Computed values

We ran LDA on Cu3RhTi4 (space group P4mm, tetragonal) (remark: doubtful: it includes the strain energy of another functional's geometry) and found that its ΔHf is -0.25 eV atom⁻¹.
We ran GGA-PBEsol on MgZn2BaSi2O8 (space group P-3, trigonal) and found that its ΔHf is -2.56 eV atom⁻¹.
We ran HSE on strontium digallide (SrGa2) (space group P6/mmm, hexagonal) (remark: doubtful: it includes the strain energy of another functional's geometry) and found that its ΔHf is -0.53 eV atom⁻¹.
We ran r²SCAN on InGaS2 (space group I4/mcm) and found that its ΔHf is -0.67 eV atom⁻¹.
We ran MACE-MPA-0 (machine-learned potential) on Ba4AsP (space group P4/mmm, tetragonal) and found that its ΔHf is -0.82 eV atom⁻¹.
We ran MS2 on AlTi2Mo (space group Fm-3m, cubic) and found that its ΔHf is -0.33 eV atom⁻¹.
When Si5C3Sn2 (space group Imm2) is calculated with AM05 (remark: doubtful: it includes the strain energy of another functional's geometry), the ΔHf is 0.18 eV atom⁻¹.
We ran GGA-PBEsol on TlCaSbBr5Cl (space group P1, triclinic) and found that its ΔHf is -1.31 eV atom⁻¹.
When TaScN2O (space group Pmc21, orthorhombic) is calculated with r²SCAN, the ΔHf is -2.06 eV atom⁻¹.
When Ca2MgSbBi (space group Cmc21, orthorhombic) is calculated with PBEsol+D3(BJ) (remark: doubtful: it includes the strain energy of another functional's geometry), the ΔHf is -0.84 eV atom⁻¹.
When β-AuTi3 (space group Pm-3n, cubic) is calculated with vdW-DF-C09, the ΔHf is -0.39 eV atom⁻¹.
We ran HSE on InLuFr2I6 (space group Fm-3m, cubic) and found that its ΔHf is -1.46 eV atom⁻¹.
When VAsP (space group C2/m) is calculated with GGA-PBEsol, the ΔHf is -0.55 eV atom⁻¹.
When Ni2CaP4 (space group I4/mmm, tetragonal) is calculated with SevenNet-0 (machine-learned potential), the ΔHf is -0.59 eV atom⁻¹.
When Ga3K3SeS2Te3 (space group P1, triclinic) is calculated with rVV10, the ΔHf is -0.81 eV atom⁻¹.
When Ga3AlP2As2 (space group P3m1) is calculated with r2SCAN+rVV10 (remark: doubtful: it includes the strain energy of another functional's geometry), the ΔHf is -0.51 eV atom⁻¹.